Calculated properties

formula & symmetry & functional & result \\
\hline
orthorhombic Ti(SO4)(OH)2 & Pnma & r²SCAN & energy above the convex hull of competing phases 33 meV per atom \\
hexagonal WTe & P6_3/m & r2SCAN+rVV10 & bulk elastic modulus 32 GPa \\